CuAgAl2 (Cmcm) by r2SCAN → plasma frequency 5.40 eV, rms Fermi velocity 7.51 ×10⁵ m/s, resistivity times mean free path 14.8 ×10⁻¹⁶ Ω m², lowest plasma frequency 4.97 eV, highest plasma frequency 5.89 eV, resistivity times mean free path along best axis 12.5 ×10⁻¹⁶ Ω m²
tetragonal Ca$_4$Ir (I4$_1$/amd, no. 141) by r2SCAN → plasma frequency 2.78 eV, rms Fermi velocity 4.47 ×10⁵ m/s, resistivity times mean free path 29.4 ×10⁻¹⁶ Ω m², lowest plasma frequency 2.57 eV, highest plasma frequency 3.15 eV, resistivity times mean free path along best axis 22.4 ×10⁻¹⁶ Ω m²
HfTi4Se8 (R-3m) by r2SCAN → plasma frequency 2.18 eV, rms Fermi velocity 3.07 ×10⁵ m/s, resistivity times mean free path 35.8 ×10⁻¹⁶ Ω m², lowest plasma frequency 1.55 eV, highest plasma frequency 2.43 eV, resistivity times mean free path along best axis 29.2 ×10⁻¹⁶ Ω m²
rhombohedral Ba$_2$In$_{17}$ (R$\bar{3}$m, no. 166) by r2SCAN → plasma frequency 4.50 eV, rms Fermi velocity 7.14 ×10⁵ m/s, resistivity times mean free path 18.6 ×10⁻¹⁶ Ω m², lowest plasma frequency 4.29 eV, highest plasma frequency 4.89 eV, resistivity times mean free path along best axis 16.5 ×10⁻¹⁶ Ω m²
orthorhombic La$_6$Mg$_5$Ga (Cmmm, no. 65) by r2SCAN → plasma frequency 2.30 eV, rms Fermi velocity 2.51 ×10⁵ m/s, resistivity times mean free path 25.8 ×10⁻¹⁶ Ω m², lowest plasma frequency 1.86 eV, highest plasma frequency 2.80 eV, resistivity times mean free path along best axis 20.1 ×10⁻¹⁶ Ω m²
tetragonal VRh$_4$CuGa$_2$ (P4/mmm, no. 123) by r2SCAN → plasma frequency 2.99 eV, rms Fermi velocity 3.61 ×10⁵ m/s, resistivity times mean free path 21.5 ×10⁻¹⁶ Ω m², lowest plasma frequency 2.79 eV, highest plasma frequency 3.35 eV, resistivity times mean free path along best axis 17.1 ×10⁻¹⁶ Ω m²
rhombohedral silicon hexaboride (SiB$_6$) (R$\bar{3}$m, no. 166) by r2SCAN → plasma frequency 3.15 eV, rms Fermi velocity 4.05 ×10⁵ m/s, resistivity times mean free path 22.3 ×10⁻¹⁶ Ω m², lowest plasma frequency 1.35 eV, highest plasma frequency 3.74 eV, resistivity times mean free path along best axis 16.3 ×10⁻¹⁶ Ω m²
orthorhombic molybdenum diphosphide (MoP$_2$) (Cmc2$_1$, no. 36) by r2SCAN → plasma frequency 2.11 eV, rms Fermi velocity 3.84 ×10⁵ m/s, resistivity times mean free path 48.3 ×10⁻¹⁶ Ω m², lowest plasma frequency 1.83 eV, highest plasma frequency 2.39 eV, resistivity times mean free path along best axis 34.9 ×10⁻¹⁶ Ω m²
monoclinic Ti$_4$Mo$_2$Zn$_3$C$_3$ (C2/c, no. 15) by r2SCAN → plasma frequency 1.89 eV, rms Fermi velocity 1.62 ×10⁵ m/s, resistivity times mean free path 24.5 ×10⁻¹⁶ Ω m², lowest plasma frequency 1.70 eV, highest plasma frequency 2.21 eV, resistivity times mean free path along best axis 18.9 ×10⁻¹⁶ Ω m²
tetragonal LaRuPO (P4/nmm, no. 129) by r2SCAN → plasma frequency 2.64 eV, rms Fermi velocity 3.85 ×10⁵ m/s, resistivity times mean free path 32.8 ×10⁻¹⁶ Ω m², lowest plasma frequency 0.58 eV, highest plasma frequency 3.21 eV, resistivity times mean free path along best axis 23.1 ×10⁻¹⁶ Ω m²
tetragonal LaHfRh (P4/nmm, no. 129) by r2SCAN → plasma frequency 4.41 eV, rms Fermi velocity 4.27 ×10⁵ m/s, resistivity times mean free path 11.3 ×10⁻¹⁶ Ω m², lowest plasma frequency 4.04 eV, highest plasma frequency 5.07 eV, resistivity times mean free path along best axis 9.26 ×10⁻¹⁶ Ω m²
monoclinic Pd$_8$BiP$_2$ (C2/m, no. 12) by r2SCAN → plasma frequency 3.91 eV, rms Fermi velocity 4.90 ×10⁵ m/s, resistivity times mean free path 16.4 ×10⁻¹⁶ Ω m², lowest plasma frequency 3.27 eV, highest plasma frequency 4.25 eV, resistivity times mean free path along best axis 14.4 ×10⁻¹⁶ Ω m²